Computed values

* Ta5ZnB4 (space group P4/m): GGA-PBE volume 12.3 Å³/atom
* Th-Ni-Ru-Al compound Th₃Ni₂RuAl₃ (space group P6̄2m): r²SCAN volume 19.7 Å³/atom
* La₄B₃N₆ (space group C2/m): r2SCANh volume 15.3 Å³/atom
* RbTlBr3 (space group P21/c): r2SCAN+rVV10 volume 36.0 Å³/atom
* Cs5GdS4 (space group Pmmn): GGA-PBE volume 46.0 Å³/atom
* SrMn2H6 (space group I41md): r²SCAN volume 10.1 Å³/atom
* Re-Fe-Be compound ReFe₂Be₂₀ (space group Fd3̄m): r²SCAN volume 8.7 Å³/atom
* copper nickel oxide (CuNiO₂) (space group P4/mmm): r2SCAN+U volume 9.2 Å³/atom
* titanium ruthenium phosphide (TiRuP) (space group P6̄2m): r2SCAN+rVV10 volume 13.6 Å³/atom
* barium copper palladium oxide (Ba₂CuPdO₄) (space group P1̄): r²SCAN volume 16.9 Å³/atom
* CdCs₂IBr₃ (space group Cc): r2SCAN+rVV10 volume 42.2 Å³/atom
* FePdF5 (space group P21/c): r²SCAN volume 12.8 Å³/atom